Simulation summary

Formula	Space group	Case	Functional	Remark	Shortest Ar–Ar distance [Å]	Minimum interatomic distance r_min for Ar-Ta pairs [Å]	Shortest Ta–Ta distance [Å]
Ta	Im-3m, #229	randomly distributed Ar_Ta substitutional defects, concentration of 6.0 per 100 host sites	GGA-PBEsol	many defects may have changed form on relaxing	2.61	2.51	2.61